PBEsol predicts that rhombohedral CsCa2InCl6 (#146) has a B0 of 24 GPa.
PBEsol gives hexagonal Mo4C2SiGe (#187) a B0 of 235 GPa.
PBEsol gives trigonal Rh3CuGa2 (#164) a B0 of 218 GPa.
PET-MAD-S 1.6 (machine-learned potential) predicts that tetragonal La4ZnIn (#123) has a B0 of 22 GPa.
SevenNet-l3i5 (machine-learned potential) predicts that Ni4AuGa3 (P4/mmm) has a B0 of 154 GPa.
PET-OMat-S (machine-learned potential) gives MgScCu2 (P4/mmm) a B0 of 72 GPa.
PBEsol predicts that hexagonal CoCu2 (#189) has a B0 of 181 GPa.
HSE12 predicts that tetragonal ScZr2Al (#123) has a B0 of 90 GPa.
PBEsol gives orthorhombic TaNb2V3Mn6 (#65) (remark: doubtful: it relaxed to a cell whose proportions differ from the given one's by over 8%) a B0 of 251 GPa.
PBEsol predicts that orthorhombic TiMoCN (#25) has a B0 of 305 GPa.
HISS gives tetragonal NbW3 (#123) a B0 of 306 GPa.
HSE06 predicts that tetragonal LaLu2Zn (#99) has a B0 of 43 GPa.
AM05 gives Cs2SN2 (R-3m) a B0 of 17 GPa.
r2SCAN gives orthorhombic MgP2 (#33) a B0 of 60 GPa.
EAM (force field) predicts that tetragonal Ti3Mo (#129) (remark: doubtful: the cell is unstable against strain in DFT) has a B0 of 138 GPa.
MACE-MPA-0 (machine-learned potential) gives NiAgSn8 (C222) a B0 of 49 GPa.
SevenNet-0 (machine-learned potential) predicts that tetragonal Zr2NiAu (#99) has a B0 of 144 GPa.
PBEsol predicts that Ba2AgP (R-3m) has a B0 of 24 GPa.
PBEsol predicts that tetragonal Nb3Ru4Ag (#139) has a B0 of 246 GPa.
rVV10 gives trigonal AlAsGeSe (#156) a B0 of 33 GPa.
rVV10 predicts that TaMo2S5Se (P3m1) has a B0 of 56 GPa.
MACE-MPA-0 (machine-learned potential) gives RbMoSO6 (P312) a B0 of 53 GPa.
PET-OMat-S (machine-learned potential) gives Hg3ZnSe3Te (Pm) a B0 of 41 GPa.
rigid-ion Morse (force field) gives Ca2SrO3 (P-3m1) a B0 of 103 GPa.
rVV10 predicts that monoclinic InGaS3 (#11) has a B0 of 29 GPa.
PET-OMAD-S (machine-learned potential) predicts that tetragonal AgCu2AsS4 (#121) has a B0 of 76 GPa.
PET-OMat-S (machine-learned potential) predicts that ScNiGa (P63/mmc) has a B0 of 104 GPa.
HISS predicts that SrRu2GeAs (I4mm) has a B0 of 91 GPa.
PBEsol gives rhombohedral Pb3Sn2SeTe4 (#166) a B0 of 47 GPa.
PBEsol predicts that trigonal La3In2Ga (#164) has a B0 of 55 GPa.
EAM (force field) predicts that Ta2MoNi (P4/mmm) has a B0 of 176 GPa.
PBEsol gives rhombohedral Cd3Zn4O7 (#160) a B0 of 121 GPa.